BP [F-43m], 30° Shockley partial, Burgers vector 1/6⟨112⟩, line along ⟨110⟩, glide plane (111), core structure: glide set, with its core atoms paired along the line, dipole array with cores 15 Å apart / DFT-r2SCAN (remark: not checked against measurements) / θ_min at the P core 92 deg / widest bond angle at the phosphorus core 123 deg / lowest Voronoi volume change per atom with respect to the bulk, P core -5.1 % / maximum Voronoi volumetric strain of an atom at the P core, relative to bulk 10.0 %
polar orthorhombic (Pca21) Hf0.5Zr0.5O2 with Ga on 12.5% of the cation sites and Nb on 12.5% of the cation sites, stress-free, one quasi-random Hf12Zr12Ga4Nb4O64 cell / DFT (LDA) / mean static k value at fixed strain 25.6 / ε11^S (static, a = long axis) 20.9 / static relative permittivity εr along the b axis at constant strain 28.2 / static dielectric constant parallel to the polarization axis c at constant strain 27.7